Calculated properties

| formula | space group | theory | result | lab value |
|---|---|---|---|---|
| rhombohedral Cu1 K3 S2 | R-3c | a calculation of effective masses (r2SCAN on HSE06's structure, without spin-orbit coupling) | density-of-states mass of the electrons 0.47 mₑ; density-of-states mass of the holes 19.74 mₑ; mean hole mass 13.38 mₑ; electrons' least distance to the next band, among the states near their edge 0.96 eV; electron mass in the lightest direction 0.35 mₑ; electron mass in the heaviest direction 0.56 mₑ | - |
| hexagonal Sb3 Sc4 Te1 | P63/mmc | r2SCAN+rVV10 | volume 25 Å³/atom | - |
| LiMnO2 | Pmmn | r2SCAN+U | density 4.23 g/cm³; energy above competing phases 10 meV/atom | density 4.2 g/cm³ (orthorhombic) |
| orthorhombic Si3 Sr4 Zn1 | Amm2 | r²SCAN | volume 29 Å³/atom | - |